First-principles data

According to HSE06, Al₂O₃/In₀.₅Ga₀.₅As(110) interface with a nearby arsenic vacancy (7.1 Å into the In₀.₅Ga₀.₅As from interface 1, the upper (110) face of In₀.₅Ga₀.₅As against Al₂O₃, site bonded to 2 Ga + 2 In) (remark: one site in one model; this method missed its lab check) has a U_eff = E(q+1) + E(q−1) − 2E(q) at q = 0 of -0.29 eV.
According to TASK on r2SCAN+rVV10 geometries, 2H-WS₂ (P63/mmc) substitutionally doped with vanadium to 5.7×10²⁰ cm⁻³ (3.12% of the tungsten sites) (periodically doped bulk layered solid, neutral dopants, cell held at the pristine r2SCAN+rVV10 size and shape, no spin-orbit interaction) (remark: not checked against measurements) has a center of gravity of the vanadium d level in the conduction band referenced to the valence band maximum of 1.83 eV, an E_min − E_VBM for the V d level in the conduction band of 1.60 eV, an energy above the valence band edge of the top of the V d level in the conduction band of 1.94 eV, an occupancy of the V d level in the conduction band of 0.0 % and a fraction of the conduction-band V d level localized on V of 32 %.
At the B3LYP-D4/C-PCM level, the second activated complex formed as HCl splits the gallium–phosphorus bond of GaCl₂(H₂O)-PH₂ (a cluster mimicking GaP) in aqueous solution (3 further explicit waters, etchant at 1 mol/L, its parts already together, a path on which the metal first binds the new group; at this point: Ga-Cl forms) (remark: the vibrations don't confirm a saddle) shows a magnitude of the unstable-mode frequency of 25 1/cm.
According to r2SCAN+rVV10//rev-vdW-DF2, the Mo(OH)Cl₄* + H* -> MoCl₄* + H₂O* step on the Si-terminated Mo₅Si₃(110) slab (remark: the same calculation in rev-vdW-DF2 missed its lab check; the barrier may be far too high, as the path may not begin at the reactant's lowest pose; only an estimate, as no saddle converged; further bonds break past the saddle) has an activation energy E_a (reference: reactants adsorbed separately) of 2.12 eV.
According to binary-encounter-Bethe (BEB) theory on Hartree-Fock orbitals with an ωB97M-V threshold, gaseous MgH (name: magnesium monohydride) (remark: this method missed its lab check) has a peak electron-impact TICS of 4.81 Å².
At the rev-vdW-DF2 level, the reaction HCOOH* → COOH* + H* on Mo(321) precovered with 1.8 acac per nm² (1.67 nm² cell, acac: acetylacetonate) (remark: this method missed its lab check on clean surfaces' barriers; the layer has a lower arrangement that the search missed; any barrier to entering the layer is left out) shows a transition-state energy referenced to the vapour-phase reactant of -1.53 eV.
According to r2SCAN+rVV10, the band of the symmetric Ru-Ti stretch of Ti bonded to two Cl and four Ru (mixed with the symmetric Ti-Cl stretch of Cl bonded to Ru and Ti; one mode per cell) at the reacting site after the step TiCl3* → TiCl2* + Cl* (earlier: TiCl4 dissociates at its bond to Cl) on Ru(0001) (clean) (simulation cell of 1.0 nm²) (remark: not checked against measurements; the product may have lower forms) has an infrared intensity I_⊥ (per cell, field perpendicular to the surface plane) of 12 km/mol.
According to LAK on r2SCAN geometries, an O atom (bonded to 3 Ga at 1.78 to 1.92 Å) in amorphous Ga₂O₃ (melt-quench model no. 5, without defects) (remark: such values missed their lab check; a learned potential made the glass) has a NQCC C_Q for ¹⁷O of 4.86 MHz.
At the r2SCAN+rVV10 level, the etch step (*Si)(*SiH)2Si(CH3) + HF(g) → (*Si)(*SiH)SiF(CH3) + *SiH2 (HF breaking the Si-Si chain bond) on Si(110) with a single hydrogen atom chemisorbed on each first-layer silicon atom (in-plane cell area of 1.25 nm²) shows a ZPE correction to the activation energy from the adsorbed state of -0.10 eV, a ΔZPE (separated reactants → TS) of -0.05 eV, a change in zero-point energy upon adsorption, before reaction of 0.05 eV and a ΔE_ZPE for forming the product from the separated reactants of 0.06 eV.
At the optB88-vdW//rev-vdW-DF2 level, the reaction HfCl4(g) + 3/2 (CH3)3CNH2(g) → HfN(s) + CH3C(CH2)CH3(g) + 1/2 CH3C(CH3)NH(g) + 1/4 C2H4(g) + 4 HCl(g) (remark: this method missed its lab check, putting depositions too far uphill) shows an electronic reaction energy ΔE_r of 4.36 eV, a Δ_rG at 200 °C, p_i = 1 bar for every gas of 1.72 eV, a Δ_rG at 300 °C, p_i = 1 bar for every gas of 1.27 eV and a Δ_rG at 400 °C, p_i = 1 bar for every gas of 0.83 eV.
According to PBEsol, Br diffusion in fcc Rh (bulk) (remark: the same calculation in r2SCAN missed its lab check) has a relative stability of substitutional Br (energy above the lowest-energy Br state there) of 0.00 eV and an energy of the Br–vacancy complex on Rh sites above the most stable Br configuration there of 1.06 eV.
According to r2SCAN+rVV10, a wurtzite Al₀.₆₇Sc₀.₃₃N(0001) film sandwiched between two Mo(110) electrodes under short-circuit boundary conditions (8 cation planes thick, ordered alloy with zigzag chains of the rarer cation, bcc Mo strained to fit the film, single domain, with Y in place of all the outermost cations at its top interface, polarized away from the top interface, planes counted from the interface that the polarization points away from) (remark: not checked against measurements) has a N(E_F) in cation plane 7 of 0.012 per eV per cation and a N(E_F) in cation plane 8 of 0.057 per eV per cation.